Within r2SCAN+rVV10, N_S in Mo1 S1 Te1 (P6₃mc, hexagonal) (1-in-8 replacement) (remark: doubtful: it includes the strain energy of another functional's geometry) is found to have a substitution energy of 1.82 eV.

Within PET-OMAD-S (machine-learned potential), Mg_Ag in a sheet of Ag2 Br6 Tc1 (1-in-8 replacement) is found to have a substitution energy of -3.35 eV.

Sb_Ti in dititanium carbide (Ti₂C) (I4₁/amd, tetragonal) (1-in-16 replacement) was studied in r2SCAN+SOC (remark: doubtful: it includes the strain energy of another functional's geometry), where its substitution energy equals 3.25 eV.

Cu substituting for Ge in thortveitite-type Sc2Ge2O7 (C2/m) (1 in 8) was studied in DFT-LDA (remark: doubtful: it includes the strain energy of another functional's geometry), where its substitution energy equals 6.52 eV.

F_O (site 1 of 4) in Cu1 O7 P2 Zn1 (C2, monoclinic) (1-in-28 replacement) was studied in GGA-PBEsol, where its substitution energy equals 0.30 eV.

Within optB88-vdW, Tl_In in In4 Pd1 Zn1 (P4/mmm, tetragonal) (1-in-16 replacement) (remark: doubtful: it includes the strain energy of another functional's geometry) is found to have a substitution energy of 0.39 eV.

Within DFT-LDA, Cl_S (site 2 of 2) in S3 Sc6 Se2 (C2/m, monoclinic) (1-in-9 replacement) (remark: doubtful: it includes the strain energy of another functional's geometry) is found to have a substitution energy of 1.66 eV.

Y_Sr (site 1 of 2) in Ag2 F2 Se1 Sr2 Te1 (P4mm, tetragonal) (1-in-8 replacement) was studied in GGA-PBEsol, where its substitution energy equals 1.31 eV.

Within r²SCAN, Hf_Ti in Cu4 In2 Mg1 Ti1 (P4/mmm, tetragonal) (1-in-4 replacement) is found to have a substitution energy of -0.10 eV.

N substituting for O in Zr3NbO (R-3m) (1 in 7) was studied in r²SCAN, where its substitution energy equals 1.64 eV.

In_Sn (next to 2 S and 4 Se) in S4 Se4 Sn3 Zr1 (Cm, monoclinic) (1-in-6 replacement) was studied in r2SCAN+rVV10 (remark: doubtful: it includes the strain energy of another functional's geometry), where its substitution energy equals 0.25 eV.

Within GGA-PBEsol, Si_Ge in Al2 Ge1 Ni5 (C2/m, monoclinic) (1-in-4 replacement) is found to have a substitution energy of -0.59 eV.

Al_Ni (site 1 of 2) in La438 (La₄Ni₃O₈) (Fmmm, orthorhombic) (1-in-6 replacement) was studied in r²SCAN (remark: doubtful: the cells may be in different spin or electronic states, so their differences needn't come from the stated change), where its substitution energy equals -3.49 eV.

Sn substituting for Al in InAlPAs (I212121) (1 in 8) was studied in GGA-PBEsol, where its substitution energy equals 1.73 eV.

Within GGA-PBEsol, Mo_Nb (7-fold site) in Nb5 Se4 (I4/m, tetragonal) (1-in-15 replacement) is found to have a substitution energy of 1.07 eV.

Pb_Sn in Cd1 Cu2 S2 Se2 Sn1 (Fmm2, orthorhombic) (1-in-4 replacement) was studied in MACE-MPA-0 (machine-learned potential), where its substitution energy equals 0.71 eV.

Within DFT-LDA, Cr substituting for P in Ag3PS4 (Pmn21) (1 in 4) (remark: doubtful: it includes the strain energy of another functional's geometry) is found to have a substitution energy of -0.14 eV.

P_C in C2 Ta1 Ti3 (P6₃/mmc, hexagonal) (1-in-16 replacement) was studied in r2SCAN+SOC (remark: doubtful: it includes the strain energy of another functional's geometry), where its substitution energy equals 1.38 eV.

I_S (next to 3 Bi) in Bi3 S3 Sb1 Te3 (Cm, monoclinic) (1-in-9 replacement) was studied in DFT-LDA, where its substitution energy equals -0.04 eV.

Ru_Ni in In3 Ni2 (P3̄m1, trigonal) (1-in-12 replacement) was studied in GGA-PBEsol (remark: doubtful), where its substitution energy equals 0.62 eV.

Within r2SCAN+SOC, In_Bi in Bi1 Cu2 La1 O2 Se2 (P4mm, tetragonal) (1-in-4 replacement) (remark: doubtful: it includes the strain energy of another functional's geometry) is found to have a substitution energy of -0.35 eV.

Within optB86b-vdW, Sb_S (site 4 of 5) in Mo1 S5 Te3 W3 (P1, triclinic) (1-in-10 replacement) (remark: doubtful: it includes the strain energy of another functional's geometry) is found to have a substitution energy of 2.45 eV.

Within SOGGA11, Hg substituting for In in NaAgIn2Te4 (I-42m) (1 in 8) (remark: doubtful: it includes the strain energy of another functional's geometry) is found to have a substitution energy of 1.12 eV.

Nb_V in Cr3Si-type V₃Ni (1-in-24 replacement) was studied in r²SCAN, where its substitution energy equals 0.40 eV.